Computed values

formula & symmetry & system & method & result & lab value \\
\hline
AgMg$_3$O$_{12}$P$_2$PdV & C2/c, No. 15 & - & r²SCAN+rVV10 & density ρ 4.39 g/cm³; signed distance to the hull of all other phases (positive above) 13 meV/atom; cohesive energy 5.37 eV/atom & - \\
Sr$_8$Ca$_7$AuO$_{16}$ (strontium calcium gold oxide) & C2/m, No. 12 & - & r²SCAN0 & density ρ 4.81 g/cm³ & - \\
LaCu4P2 & R-3m & - & DFT-LDA & density ρ 7.48 g/cm³; density of states at the Fermi energy 0.21 per eV per atom & - \\
K2BaP4 & Cmcm & no spin & r2SCAN meta-GGA & density ρ 2.84 g/cm³; cohesive energy 3.09 eV/atom; density of states at the Fermi energy 0.646 per eV per atom & - \\
MgSnF4 & C2 & - & r²SCAN+rVV10 & density ρ 4.44 g/cm³; signed distance to the hull of all other phases (positive above) 42 meV/atom; cohesive energy 4.57 eV/atom & - \\
Mg$_6$Nb$_5$O$_{21}$P & Pc, No. 7 & - & r²SCANh & density ρ 3.80 g/cm³; signed distance to the hull of all other phases (positive above) 69 meV/atom & - \\
CdAl$_8$B$_{14}$ (cadmium aluminum boride) & P-6m2, No. 187 & - & r2SCAN meta-GGA & density ρ 3.68 g/cm³; signed distance to the hull of all other phases (positive above) 46 meV/atom; cohesive energy 5.08 eV/atom; density of states at the Fermi energy 0.14 per eV per atom & - \\
intermetallic TaPt$_5$Be & P4/mmm, No. 123 & - & r2SCAN meta-GGA & density ρ 18.72 g/cm³; signed distance to the hull of all other phases (positive above) -25 meV/atom; cohesive energy 6.46 eV/atom; density of states at the Fermi energy 0.34 per eV per atom & - \\
Ce$_3$O (cerium oxide) & P4/nmm, No. 129 & - & r2SCAN meta-GGA & density ρ 8.33 g/cm³; signed distance to the hull of all other phases (positive above) 73 meV/atom; cohesive energy 5.16 eV/atom; density of states at the Fermi energy 1.66 per eV per atom & - \\
La$_{11}$AgAl$_6$B$_{60}$ (lanthanum silver aluminum boride) & Pmm2, No. 25 & - & r2SCAN meta-GGA & density ρ 4.63 g/cm³; signed distance to the hull of all other phases (positive above) 22 meV/atom; cohesive energy 6.20 eV/atom; density of states at the Fermi energy 0.16 per eV per atom & - \\
YScO$_3$ (yttrium scandate) & R-3, No. 148 & - & r2SCAN meta-GGA & density ρ 4.63 g/cm³; signed distance to the hull of all other phases (positive above) 61 meV/atom; cohesive energy 7.14 eV/atom & YScO3 (perovskite, Pnma): density 4.931 g/cm³ (from unit-cell volume) \\
intermetallic YCo$_3$Ni$_2$ & P6/mmm, No. 191 & - & r2SCAN meta-GGA & density ρ 7.78 g/cm³; cohesive energy 4.75 eV/atom; density of states at the Fermi energy 0.905 per eV per atom & - \\
YTiNbO6 & P21/c & - & r2SCAN meta-GGA & density ρ 5.12 g/cm³; signed distance to the hull of all other phases (positive above) 7 meV/atom; cohesive energy 7.00 eV/atom & - \\
AtCuMn$_{15}$Se$_{15}$ & Cm, No. 8 & - & HSE06 hybrid DFT & density ρ 4.54 g/cm³; signed distance to the hull of all other phases (positive above) 27 meV/atom & - \\
intermetallic Lu$_3$Pd$_5$ & Cmcm, No. 63 & - & r²SCAN+rVV10 & density ρ 12.03 g/cm³; signed distance to the hull of all other phases (positive above) -18 meV/atom; cohesive energy 5.47 eV/atom; density of states at the Fermi energy 0.31 per eV per atom & - \\
CdSScTe & I4/mmm, No. 139 & - & r2SCAN meta-GGA & density ρ 4.54 g/cm³; signed distance to the hull of all other phases (positive above) 322 meV/atom; cohesive energy 3.64 eV/atom; density of states at the Fermi energy 0.31 per eV per atom & - \\
Ti2GeSi2Te & P4mm & - & r2SCAN meta-GGA & density ρ 5.56 g/cm³; cohesive energy 4.66 eV/atom; density of states at the Fermi energy 0.33 per eV per atom & - \\
Li$_2$CaGeO$_4$ (lithium calcium germanate) & I-42m, No. 121 & - & r2SCAN meta-GGA & density ρ 3.66 g/cm³; signed distance to the hull of all other phases (positive above) -15 meV/atom; cohesive energy 5.01 eV/atom & - \\
Pd$_5$B$_2$ (palladium boride) & C2/c, No. 15 & - & r2SCAN meta-GGA & density ρ 10.56 g/cm³; signed distance to the hull of all other phases (positive above) 8 meV/atom; cohesive energy 4.95 eV/atom; density of states at the Fermi energy 0.31 per eV per atom & density 10.684 g/cm³ (X-ray) \\
Ag$_3$InF$_6$ (silver indium fluoride) & P2$_1$/c, No. 14 & - & r²SCAN+rVV10 & density ρ 6.40 g/cm³; signed distance to the hull of all other phases (positive above) 26 meV/atom; cohesive energy 3.58 eV/atom & - \\
HgSe$_4$Ta$_{28}$Te$_4$ & P-42m, No. 111 & - & r²SCAN+rVV10 & density ρ 13.08 g/cm³; signed distance to the hull of all other phases (positive above) 23 meV/atom; cohesive energy 7.14 eV/atom; density of states at the Fermi energy 0.64 per eV per atom & - \\
Cr$_3$Mn$_{10}$Si$_5$ (chromium manganese silicide) & I4mm, No. 107 & - & r2SCAN meta-GGA & density ρ 6.10 g/cm³; signed distance to the hull of all other phases (positive above) 72 meV/atom; cohesive energy 3.89 eV/atom; density of states at the Fermi energy 0.48 per eV per atom & - \\
intermetallic NiCd$_4$ & Im-3m, No. 229 & - & r2SCAN meta-GGA & density ρ 7.74 g/cm³; signed distance to the hull of all other phases (positive above) 17 meV/atom; cohesive energy 1.80 eV/atom; density of states at the Fermi energy 0.31 per eV per atom & - \\
intermetallic Mn$_2$FeRh$_4$Sn & Pmmn, No. 59 & - & r2SCAN meta-GGA & density ρ 9.95 g/cm³; signed distance to the hull of all other phases (positive above) 0 meV/atom; cohesive energy 5.00 eV/atom; density of states at the Fermi energy 0.10 per eV per atom & - \\